Simulation summary

C [Fd-3m], Be on C's site, in its lowest form at each charge; r2SCAN meta-GGA; V<sub>rel</sub> (q = -1, E<sub>F</sub> = VBM): 4.1 Å3; defect relaxation volume in charge state -1 at E<sub>F</sub> = E<sub>CBM</sub>: 3.3 Å3; slope of defect formation energy vs. (001) biaxial tensile strain, charge state -1, Fermi level at VBM: -207 meV/%; strain derivative of the defect formation energy for uniaxial stress along [110] (tensile strain positive), charge state -1, E<sub>F</sub> at the VBM, minimum over defect orientations: -127 meV/%; max ∂E<sub>form</sub>/∂ε for [110] uniaxial stress, tension positive, maximum taken over orientations, charge state q = -1, ε<sub>F</sub> = VBM: -77 meV/%
reactant complex of the gas-phase reaction HfCp2Cl2 + Si(OH)2(OSiH3)2 → Hf(OSi(OH)(OSiH3)2)CpCl2 + CpH, singlet; second reactant: a molecular model of a geminal silanol; surface modeled: silica; PBE0-D3(BJ)//ωB97X-D3(BJ) (remark: not checked against measurements); relative enthalpy at 298 K (vs. separated reactants): -43.1 kJ/mol
hydrogen interstitial defect in amorphous In-Ga-Zn oxide of metal composition In:Ga:Zn = 1:3:6, -1 charge state, hydroxyl O coordinated to Zn (1.96 Å), Ga (2.07 Å) and Zn (2.09 Å), H 1.65 Å from its second-nearest O; r2SCAN meta-GGA (remark: a learned potential made the glass; this method's wavenumbers just missed their lab check); O-H stretching vibration wavenumber without anharmonic correction: 3084 cm-1; r(O–H): 0.995 Å; Bader charge of the hydrogen atom: 0.61 e
a-Ta<sub>2</sub>O<sub>5</sub> with a surface OH coverage of 4.7 per nm², reaction C4H10O3P* + H2O → BuPO3H2 + OH* at a full inhibitor layer of butylphosphonic acid (bound by BuPO3H2 + OH* → PC4H10O3* + H2O; 4.7 per nm²), 1.27 nm² slab cell, gas phase at 10 Pa; transition-state theory on optB88-vdW//r2SCAN+rVV10 (remark: r2SCAN+rVV10 missed its lab check on layers' densities and losses; a higher saddle may lie on the way; no saddle was found; one patch of a glass that a learned potential made; the barrier from the intact adsorbed state is unknown; the loss may only thin the layer; the reference surface relaxed to a lower form; the slab has a lower form); log₁₀ of the net reaction rate per surface site (s⁻¹) at 150 °C, side reactions ignored: -8.1; log₁₀ of the net reaction rate per surface site (s⁻¹) at 250 °C, side reactions ignored: -4.7; log₁₀ of the net reaction rate per surface site (s⁻¹) at 350 °C, side reactions ignored: -2.4; log₁₀ of the net reaction rate per surface site (s⁻¹) at 450 °C, side reactions ignored: -0.8
gaseous Si(CF3)Cl2, name: dichloro(trifluoromethyl)silicon; ωB97M-V//ωB97X-D3(BJ); cation relaxation energy (E<sub>relaxed</sub> − E<sub>neutral</sub> geometry): -1.17 eV; anion relaxation energy (E<sub>relaxed</sub> − E<sub>neutral</sub> geometry): -0.96 eV
rhodium [#225], substitutional Cu on the Rh site at the 1/2⟨110⟩ 60° dislocation, Burgers vector b = 1/2⟨110⟩, ξ = ⟨110⟩, glide on (111), linear defect density of 1 per 8.0 Å; RPBE on PBEsol geometries (remark: the same calculation in r2SCAN missed its lab check in other metals); defect–dislocation binding energy, positive for attraction: 0.31 eV
zirconium trialuminide [#139], vacancy on the aluminum sublattice, Al3Zr-type (D0_23) structure, site symmetry 4mm, multiplicity 4; PBEsol + dilute-defect thermodynamics with r2SCAN vibrations (remark: the same calculation in r2SCAN missed its lab check on diffusion in compounds); log10 of the equilibrium defect concentration per lattice site at 400 °C in the stoichiometric crystal: -12.4; log10 c<sub>eq</sub> (per lattice site) at 400 °C, Al-rich by 0.2 at.%: -14.9; log10 c<sub>eq</sub> (per lattice site) at 400 °C, Zr-rich by 0.2 at.%: -10.2
amorphous InGaZnO4 of low density (4.75 g/cm³), hydroxyl's O at interstitial H (charge +1); LAK with a full core hole on r2SCAN geometries (remark: such values missed their lab check; a learned potential made the glass; some sites include a lasting rearrangement of the glass); O K-edge XAS centroid shift std. dev. (1σ, 16 sites): 0.23 eV; shift of the centroid of the O K-edge absorption (relative to the same atom without the defect, mean over the 3 sites where it's bonded to 2 In): 0.97 eV; O K-edge XAS center-of-mass shift vs. the same atom with no defect (avg. of the 3 sites with 2 O–In and 1 O–Zn bonds): 0.73 eV; O K-edge XAS center-of-mass shift vs. the same atom with no defect (avg. of the 6 sites with 1 O–In and 2 O–Zn bonds): 0.81 eV
AuAl2 [Fm-3m], Cl on Au's site; r2SCAN meta-GGA; relaxation volume V<sub>rel</sub> calculated with a supercell of 192 lattice sites: 14.9 Å3; shortest defect–Al distance: 2.65 Å; displacement of the Cl defect atom from its site center: 0.31 Å; QTAIM charge of the Cl defect atom: -1.05 e
hydroxylated (101) face of α-cristobalite (SiO<sub>2</sub>) bearing 4.9 Q³ silanols per nm², etch step (*O)3SnF + HF(g) → (*O)2SnF2···*OH (HF adding across the Sn-O back bond; Sn in place of the reacting Si atom), 1.63 nm² supercell; HSE06-D3(BJ)//r2SCAN+rVV10 with a CCSD(T) cluster correction (remark: r2SCAN+rVV10 missed its lab check on barriers); saddle-point energy relative to the separated-reactant asymptote: -0.11 eV; reverse barrier: 0.57 eV
monoclinic HfO2 [P21/c], In on Hf's site next to a vacancy of O, on the O site with 3 Hf neighbours at a mean 2.08 Å, net spin 1 μB at charge +2 and 0 μB at charge +1; HSE06 hybrid DFT; mass-weighted displacement ΔQ between charge states +2 and +1: 3.19 amu^½ Å; maximum displacement of any atom between the q = +2 and q = +1 geometries: 0.26 Å
defect complex V_O + 2 F near the heterointerface of an amorphous Al<sub>2</sub>O<sub>3</sub> film on amorphous In<sub>3</sub>GaZn<sub>2</sub>O<sub>8</sub>, a-In<sub>3</sub>GaZn<sub>2</sub>O<sub>8</sub> side of interface 1, d = 2.6 Å; HSE06 hybrid DFT (remark: one site in one model; the defect moves or rebonds away from this site; a lower structure may be missing; not checked against measurements); E<sub>bind</sub>(2 F) referenced to free atoms, positive for binding, at E<sub>F</sub> = E<sub>V</sub> of a-In<sub>3</sub>GaZn<sub>2</sub>O<sub>8</sub>: 4.77 eV; passivation energy gain relative to 2 free F atoms (positive = bound), for a midgap Fermi level in a-In<sub>3</sub>GaZn<sub>2</sub>O<sub>8</sub>: 7.03 eV
*CH<sub>3</sub>CN → *CH<sub>3</sub>C + *N over Ir(111); optB88-vdW//rev-vdW-DF2 (remark: not checked against measurements); reaction energy with each species adsorbed separately: -0.85 eV
amorphous In-Ga-Zn-O (In:Ga:Zn = 2:2:1), O atom (bonded to 2 In and 1 Ga; 3.36 Å from the defect) at interstitial H (charge -1; as H on metal; nearest metals In at 2.0 Å, Ga at 2.1 Å, In at 2.2 Å, Ga at 2.6 Å and Ga at 3.0 Å); r2SCAN meta-GGA (remark: such values missed their lab check; a learned potential made the glass; usually not the lowest form at this charge); ¹⁷O quadrupolar coupling constant C_Q: 4.47 MHz; asymmetry parameter of the nuclear quadrupole interaction: 0.67
gas-phase dissociative electron attachment e⁻ + SbH2(NEtMe) → SbH(NEtMe) + H⁻; ωB97M-V//ωB97X-D3(BJ) (remark: not checked against measurements); E<sub>th</sub> (thermochemical, 0 K): 1.87 eV
YCoAl<sub>2</sub> [#63], relaxed using the r2SCAN functional, a the shortest axis and b the longest; HSE06 + Boltzmann transport with a constant mean free path (remark: not checked against measurements); orbital MR (B ⊥ I, Bλ = 100 T nm, three-axis average): 1.7 %; orbital MR (B ⊥ I, Bλ = 1000 T nm, three-axis average): 35 %; longitudinal Lorentz-force magnetoresistance Δρ/ρ<sub>0</sub> (three-axis mean, B × mean free path = 100 T nm): 0.43 %; longitudinal Lorentz-force magnetoresistance Δρ/ρ<sub>0</sub> (three-axis mean, B × mean free path = 1000 T nm): 13 %
vacuum-separated ZrO<sub>2</sub> (-101) slab containing 8 cation layers and constructed from the monoclinic structure (space group P21/c), oxygen replaced with nitrogen on both faces, 1 × (3 out, 2 in) per face per 35 Å² cell; one-shot HSE06 on r2SCAN+rVV10 orbitals and geometries (remark: not checked against measurements; the k-mesh can miss a band edge); ionization energy averaged over both surfaces: 6.96 eV; E<sub>ea</sub> averaged over the two sides: 2.14 eV; calculated E<sub>gap</sub> (counting any surface states): 4.81 eV
isolated system of one neutral nitrogen atom and one neutral bismuth atom, lowest-lying state found, measured from the free-atom dissociation limit; scalar-relativistic Hartree-Fock (remark: not checked against measurements; lacks spin-orbit coupling, which matters here); pair potential V(r) at r = 1.4 Å: 12.48 eV; pair potential V(r) at r = 1.5 Å: 7.406 eV; pair potential V(r) at r = 1.6 Å: 4.249 eV; pair potential V(r) at r = 1.8 Å: 1.189 eV; pair potential V(r) at r = 2 Å: 0.271 eV
reaction [MoO<sub>2</sub>(OH)<sub>2</sub>(H<sub>2</sub>O)] + C<sub>2</sub>H<sub>4</sub>O<sub>2</sub> ⇌ [MoO<sub>2</sub>(C<sub>2</sub>H<sub>3</sub>O<sub>2</sub>)(OH)(H<sub>2</sub>O)<sub>2</sub>] in aqueous solution, ligand, in any protonation state: acetate; r2SCAN-D4/SMD//B3LYP-D4 with 12 explicit outer waters (remark: not checked against measurements, and ωB97M-V/SMD's mean absolute error on binding constants is 1.8 log units); logarithmic equilibrium constant log K at 25 °C: 3.6
an O vacancy with added 2 H near the interface of amorphous HfO2 on amorphous InGaZn4O7, 1.0 Å into the amorphous HfO2 from interface 1; HSE06 hybrid DFT (remark: one site in one model; the defect moves or rebonds away from this site; a lower structure may be missing; the passivant doesn't stay bonded at the defect; its depth differs with its charge; not checked against measurements); E<sub>b</sub> (positive = bound) vs. 2 isolated interstitial H atoms 4.7 Å into a-HfO<sub>2</sub>, E<sub>F</sub> at the VBM of a-InGaZn<sub>4</sub>O<sub>7</sub>: -1.62 eV; dissociation energy into 2 separate interstitial H atoms 4.7 Å into amorphous HfO<sub>2</sub> (positive if bound), Fermi level at midgap in amorphous InGaZn<sub>4</sub>O<sub>7</sub>: -1.62 eV; energy gained by binding 2 separate interstitial H atoms from 4.7 Å into a-HfO<sub>2</sub> (positive if bound), E<sub>F</sub> at the bottom of the a-InGaZn<sub>4</sub>O<sub>7</sub> conduction band: -1.62 eV
bare W(110), MoCl5 adsorbed on a full inhibitor layer of dichlorodimethylsilane (bound by SiMe2Cl2 → SiC2H6* + 2 Cl*; 2.0 per nm²), less one molecule per cell,, 1.48 nm² cell, gas at 10 Pa; transition-state theory on rev-vdW-DF2//r2SCAN+rVV10 (remark: not checked against measurements; the inhibitors move aside, over an unknown barrier; with estimated vibrations); log10 of the equilibrium fractional coverage of the molecular (non-dissociated) precursor state at 400 °C, ignoring its reactions: 0.0
scandium-doped wurtzite AlN (16.7% of cation sites), (0001) monodomain film, in-plane biaxial strain 0%, a single quasi-random Al<sub>40</sub>Sc<sub>8</sub>N<sub>48</sub> configuration; r2SCAN meta-GGA (remark: not checked against measurements); effective piezoelectric coefficient d<sub>33</sub>,f of a clamped film along the film normal: 6.72 pm/V
dinickel silicide [#62], O<sub>i</sub> diffusion, slowest axis ∥ [001]; r2SCAN + harmonic transition-state theory (remark: not checked against measurements); log10 of the diffusion coefficient in m²/s at 100 °C: -24.9; log10 of the diffusion coefficient in m²/s at 400 °C: -16.8; log10 of the diffusion coefficient in m²/s at 800 °C: -13.0; diffusion E<sub>a</sub> (local Arrhenius slope, 400 °C): 1.34 eV; log10 of the diffusion pre-exponential factor D<sub>0</sub> (m²/s) at 400 °C: -6.7
cluster of 4 Bi atoms on the bare (0001) surface of α-Al<sub>2</sub>O<sub>3</sub>, without surface reaction; rev-vdW-DF2 (remark: the same calculation in r2SCAN+rVV10 missed its lab check; the flat form isn't level); energy of the heaped or upright form less the flat-lying form: -0.49 eV
the gas-phase protolysis GeCl4 + CH3OH → GeCl3OCH3 + HCl; CCSD(T)//ωB97X-D3(BJ); heat of reaction ΔH at 298 K: 10.0 kJ/mol
zinc-blende AlP [F-43m], Y on Al's site, neutral, 1e20 defects/cm³; HSE06 (partly with r2SCAN force constants) + T-matrix and Boltzmann transport (remark: the same calculation in r2SCAN missed its lab check; from a small supercell, whose images affect the defect strongly); average inverse relaxation time for phonon-defect scattering at 1 THz (mass term only): 0.21 ns⁻¹; average inverse relaxation time for phonon-defect scattering at 1.5 THz (mass term only): 1.4 ns⁻¹; average inverse relaxation time for phonon-defect scattering at 2 THz (mass term only): 7.7 ns⁻¹; average inverse relaxation time for phonon-defect scattering at 3 THz (mass term only): 160 ns⁻¹; average inverse relaxation time for phonon-defect scattering at 4 THz (mass term only): 72 ns⁻¹; average inverse relaxation time for phonon-defect scattering at 6 THz (mass term only): 46 ns⁻¹
beta-Si3N4 [P63/m], As on N's site, on the N site with 3 Si neighbours at a mean 1.74 Å, net spin 1 μB at charge -1 and 0 μB at charge -2, in a metastable form at charge -2; DD-r2SCAN (remark: one charge is never the lowest (negative U)); mass-weighted displacement ΔQ between charge states -1 and -2: 2.55 amu^½ Å; maximum displacement of any atom between the q = -1 and q = -2 geometries: 0.25 Å
pristine ruthenium (0001) substrate, O atom (in CO; bonded to C) of reacted tricarbonyl(1,3-cyclohexadiene)ruthenium (split into C8H8O2Ru (on Ru) and CO (on Ru)), surface coverage 0.99 nm⁻²; r2SCAN on r2SCAN+rVV10 geometries (remark: other products may be lower); ground-state Bader charge of O: -1.12 e; net Bader charge of the core-ionized oxygen atom, core-hole charge included: -0.74 e; adsorbate Bader electron gain in the core-hole state (overstates charge transfer): 0.93
hexagonal lanthanum oxide [#164], C<sub>i</sub> diffusion, path: the lowest for long-range travel within one plane, charge -2; DFT (PBEsol) (remark: a rival form or path lies close; not checked against measurements); lowest principal value of the migration dipole tensor, P<sub>saddle</sub> − ⟨P<sub>ground</sub>⟩ with the ground state averaged over its orientations (positive when it dilates the lattice): -7.2 eV; middle eigenvalue of ΔP = P<sub>saddle</sub> − ⟨P<sub>ground</sub> state⟩, with ⟨ ⟩ the average over orientations (positive for lattice expansion): -1.0 eV; largest eigenvalue of ΔP<sub>ij</sub> = P<sub>ij</sub>(saddle) − ⟨P<sub>ij</sub>(ground state)⟩ averaged over orientations (positive for lattice expansion): 9.2 eV
silicon carbide [#186], shear displacement of 1/3[-1100] across the (0001) slip plane, 4H stacking, glide-set slip, 2×10²⁰ e⁻/cm³ of free carriers; LDA on r2SCAN geometries (remark: not checked against measurements); unstable stacking fault energy γ<sub>usf</sub> with relaxation only normal to the slip plane: 3079 mJ/m²; γ-surface energy at the full slip vector, atoms relaxed only perpendicular to the slip plane: 1.7 mJ/m²
first intermediate on the reaction path for Si–O cleavage by OH⁻(aq) in SiO<sub>2</sub> modeled as the Si(OH)<sub>3</sub>-OSi(OH)<sub>3</sub> cluster, 6 further explicit waters, etchant at 1 mol/L, associative path; at this point: adduct; B3LYP-D4/C-PCM; internuclear distance of the scissile Si–O bond to the leaving group: 1.637 Å
the aqueous reaction HCl + As(OH)2(OAs(OH)2) → AsCl(OH)2 + As(OH)3, undissociated molecules at 1 mol/L in pure water, no explicit solvent; ωB97M-V/SMD//B3LYP-D4 (remark: checked against only a few measurements); reaction free energy at 25 °C: -36.0 kJ/mol; electronic energy of reaction: -22.0 kJ/mol